Simulation summary

Calculations on the reaction triazole → C2H3N3* (with its ring open; triazole = 1,2,4-triazole) on bare TiN(100) slab (supercell area 1.16 nm², p$_{gas}$ = 10 Pa) with transition-state theory on rev-vdW-DF2//r²SCAN+rVV10 (remark: this method missed its lab check on sticking probabilities; with estimated vibrations) yield a log10 of the net rate per site in s⁻¹, ignoring competing reactions (150 °C) of -2.5, a log10 of the net rate per site in s⁻¹, ignoring competing reactions (250 °C) of -2.0, a log10 of the net rate per site in s⁻¹, ignoring competing reactions (350 °C) of -1.6 and a log10 of the net rate per site in s⁻¹, ignoring competing reactions (450 °C) of -1.8.

Calculations on the reaction N-H* + HfCp(NMe2)3 → N-Hf(C5H5)(NMe2)2* + HNMe2 (HfCp(NMe2)3 = (cyclopentadienyl)tris(dimethylamido)hafnium) at a full inhibitor layer of CF3COOH (bound by CF3COOH + NH2* → C2O2F3* + NH3; 3.4 per nm²) on amorphous Si$_3$N$_4$ surface with 4.3 NH$_2$ nm⁻² and 4.3 NH nm⁻² (supercell area 1.16 nm², p$_{gas}$ = 10 Pa) with transition-state theory on ωB97M-V//r²SCAN+rVV10 (remark: not checked against measurements; from a constrained structure, not a true saddle; its edge-sharing tetrahedra may be unusually reactive; one patch of a glass that a learned potential made; the slab has a lower form; with estimated vibrations) yield a log10 of the net rate per site in s⁻¹, ignoring competing reactions (150 °C) of -22.3, a log10 of the net rate per site in s⁻¹, ignoring competing reactions (250 °C) of -18.8 and a log10 of the net rate per site in s⁻¹, ignoring competing reactions (350 °C) of -16.5.

With transition-state theory on rev-vdW-DF2//r²SCAN+rVV10, we obtain for the reaction O-[C3H9Si]* + CoCp2 → O-Co(C5H5)* + [C3H9Si]C5H5 (CoCp2 = bis(cyclopentadienyl)cobalt) at a full inhibitor layer of (dimethylamino)trimethylsilane (bound by SiMe3(NMe2) + H* → SiC3H9* + C2H7N; 2.8 per nm²) on amorphous SiO$_2$ surface bearing 4.1 OH groups per nm² (supercell area 1.45 nm², p$_{gas}$ = 10 Pa) (remark: not checked against measurements; from a constrained structure, not a true saddle; one patch of a glass that a learned potential made; the final products' energy is unknown; the slab has a lower form; with estimated vibrations) a log10 of the net rate per site in s⁻¹, ignoring competing reactions (150 °C) of -38.3, a log10 of the net rate per site in s⁻¹, ignoring competing reactions (250 °C) of -31.2 and a log10 of the net rate per site in s⁻¹, ignoring competing reactions (350 °C) of -26.3.

Calculations on the reaction MoOCl4 → MoOCl3* + Cl* on bare amorphous HfO2 (1.19 nm² cell, gas at 10 Pa) with transition-state theory on ωB97M-V//r²SCAN+rVV10 (remark: r2SCAN+rVV10 missed its lab check on sticking probabilities; an upper limit; no saddle was found; one patch of a glass that a learned potential made; other bonds change too; the adsorbed molecule has a nearly broken bond) yield a log10 of the net rate per site in s⁻¹, ignoring competing reactions (150 °C) of 4.2, a log10 of the net rate per site in s⁻¹, ignoring competing reactions (250 °C) of 4.2, a log10 of the net rate per site in s⁻¹, ignoring competing reactions (350 °C) of 4.1 and a log10 of the net rate per site in s⁻¹, ignoring competing reactions (450 °C) of 4.1.

With transition-state theory on optB88-vdW//r²SCAN+rVV10, we obtain for the reaction MoF6 → MoF5* + F* at a full inhibitor layer of butylphosphonic acid (bound by BuPO3H2 + OH* → PC4H10O3* + H2O; 5.4 per nm²) on amorphous Al$_2$O$_3$ surface bearing 7.2 OH groups per nm² (supercell area 1.11 nm², p$_{gas}$ = 10 Pa) (remark: not checked against measurements; from a constrained structure, not a true saddle; one patch of a glass that a learned potential made; the final products' energy is unknown; the reference layer relaxed to a lower form; the slab has a lower form; with estimated vibrations) a log10 of the net rate per site in s⁻¹, ignoring competing reactions (250 °C) of -55.2, a log10 of the net rate per site in s⁻¹, ignoring competing reactions (400 °C) of -43.2 and a log10 of the net rate per site in s⁻¹, ignoring competing reactions (550 °C) of -35.5.

With transition-state theory on r²SCAN+rVV10, we obtain for the reaction Ru(chd)(CO)3 → Ru(chd)(CO)2* + CO* (Ru(chd)(CO)3 = tricarbonyl(1,3-cyclohexadiene)ruthenium) at a full inhibitor layer of ethanol (bound by EtOH → C2H5O* + ½ H2; 5.7 per nm²), less one molecule per cell, on bare Ru(0001) (1.57 nm² cell, gas at 10 Pa) (remark: not checked against measurements; from a constrained structure, not a true saddle; the inhibitors move aside, over an unknown barrier; the rate leaves out the wait in a deeper state, so may be far too fast; the top may be a constrained point on the way into the layer; with estimated vibrations) a log10 of the net rate per site in s⁻¹, ignoring competing reactions (150 °C) of -5.6, a log10 of the net rate per site in s⁻¹, ignoring competing reactions (250 °C) of -5.2 and a log10 of the net rate per site in s⁻¹, ignoring competing reactions (350 °C) of -4.9.

Calculations on the reaction Hf(NMe2)4 → Hf(NMe2)3* + NMe2* (Hf(NMe2)4 = tetrakis(dimethylamido)hafnium) at a full inhibitor layer of diethyl sulfide (bound by Et2S → C4H9S* + ½ H2; 2.7 per nm²) on Cu(111) (clean surface) (supercell area 1.48 nm², p$_{gas}$ = 10 Pa) with transition-state theory on r²SCAN+rVV10 (remark: not checked against measurements; a product has no bond to the surface, and might desorb; from a constrained structure, not a true saddle; the inhibitors move aside, over an unknown barrier; the product can fall back, so it assumes a further step that takes 1 s; with estimated vibrations) yield a log10 of the net rate per site in s⁻¹, ignoring competing reactions (150 °C) of -20.6, a log10 of the net rate per site in s⁻¹, ignoring competing reactions (250 °C) of -20.2 and a log10 of the net rate per site in s⁻¹, ignoring competing reactions (350 °C) of -19.9.

With transition-state theory on optB88-vdW//r²SCAN+rVV10, we obtain for the reaction HfCl4 → HfCl3* + Cl* at a full inhibitor layer of thiophene (bound by thiophene → C4H4S*; 2.7 per nm²) on W(110) (clean surface) (supercell area 1.48 nm², p$_{gas}$ = 10 Pa) (remark: not checked against measurements; from a constrained structure, not a true saddle; the product can fall back, so it assumes a further step that takes 1 s; with estimated vibrations) a log10 of the net rate per site in s⁻¹, ignoring competing reactions (150 °C) of -9.1, a log10 of the net rate per site in s⁻¹, ignoring competing reactions (250 °C) of -10.0 and a log10 of the net rate per site in s⁻¹, ignoring competing reactions (350 °C) of -10.6.